| crystal | method | remark | log10 of the forward rate constant in s⁻¹ at 200 °C | log10 of the forward rate constant in s⁻¹ at 300 °C | log10 of the forward rate constant in s⁻¹ at 400 °C | log10 of the site-normalized backward rate constant in s⁻¹ at unit coverages, 300 °C |
|---|---|---|---|---|---|---|
| CCCHCHCHCC(a) → CCCHCCHCC(a) + H(a) on the Ru(10-15) facet | harmonic transition-state theory on r2SCAN+rVV10//rev-vdW-DF2 | the same calculation in rev-vdW-DF2 missed its lab check on barriers | 1.6 | 3.6 | 5.1 | -0.2 |
| NH2(a) → NH(a) + H(a) on the Mo(321) facet | harmonic transition-state theory on rev-vdW-DF2 | this method missed its lab check on barriers | 3.6 | 5.3 | 6.4 | 0.6 |